Computed values

bare wurtzite ZnO(10-10), surface Zn atom (bonded to 3 O, and to S of the adsorbate; 0.1 Å above the adsorbate-free surface's top heavy atom; Zn-O 1.91 to 2.01 Å, Zn-adsorbate S 2.43 Å) beside reacted H2S (split into SH (on Zn) and H (on O)), coverage 0.75 per nm²; r²SCAN ΔSCF on r²SCAN+rVV10 geometries (remark: its lab check passed, but had no case like this; other products may be lower); EB(Zn 2p3/2) − EB(substrate Zn 2p3/2) 0.20 eV; ΔBE_initial(Zn 2p3/2) vs. substrate peak 0.20 eV; Zn 2p3/2 core-level shift from the substrate line (final-state part only) 0.00 eV